DFT results

crystal & symmetry & case & lab value & theory & remark & computed band gap [eV] \\
\hline
Cd$_{3}$PbSSe$_{3}$ & No. 25 & - & - & GLLB-SC & - & 1.74 \\
Hf$_{2}$CaSrN$_{4}$ & No. 99 & +0.8% biaxial strain in the (001) plane & - & r2SCAN+D3(BJ) & - & 2.00 \\
Ca$_{6}$La$_{3}$SrBa$_{2}$ & No. 107 & +1.5% biaxial strain in the (110) plane & - & HSE06 & - & 0.00 \\
RhMnTiGe & No. 216 & -0.8% biaxial strain in the (001) plane & - & LDA & doubtful: the gap is so narrow that the bands may be crossed or inverted & 0.09 \\
NbScC$_{2}$ & No. 166 & - & - & PBEsol+DMFT & - & 0.00 \\
Ca$_{4}$S$_{3}$Se & No. 221 & - & - & HSE06 & - & 3.28 \\
ZnPtMg$_{2}$ & No. 123 & - & - & PBEsol & - & 0.00 \\
Ga$_{3}$Nb$_{3}$Ti$_{3}$ZrHf$_{2}$ & No. 35 & - & - & PBEsol+DMFT & - & 0.00 \\
Zn2GeSiSb3As & P1 & - & - & r2SCAN & - & 0.33 \\
AlGa$_{3}$P$_{2}$As$_{2}$ & No. 8 & - & - & HSE06 & - & 2.06 \\
Cu$_{2}$O & No. 224 & +2% biaxial strain in the (110) plane & unstrained Cu2O (Pn-3m): band gap 2.1 eV (298 K) & HSE06 & - & 1.96 \\
HgZnTe$_{2}$ & No. 115 & - & - & mBJ & - & 0.99 \\